Computed values

CsRbHOCl (space group P1), -0.75% biaxial strain in the (001) plane by G0W0+BSE -> exciton binding energy (lowest direct state) 1.045 eV, EX (lowest bright state) 5.049 eV, RI at 589 nm (incl. excitons) 1.627
delafossite CuAlO2 (space group No. 166) by HSE06+BSE -> exciton binding energy (lowest direct state) 0.565 eV, EX (lowest bright state) 3.594 eV, RI at 589 nm (incl. excitons) 2.462
BiNbO4 (space group Cmc21) by HSE06+BSE -> exciton binding energy (lowest direct state) 0.378 eV, RI at 589 nm (incl. excitons) 2.520
LiMgBO3 (space group No. 2) by HSE06+BSE -> exciton binding energy (lowest direct state) 0.976 eV, RI at 589 nm (incl. excitons) 1.706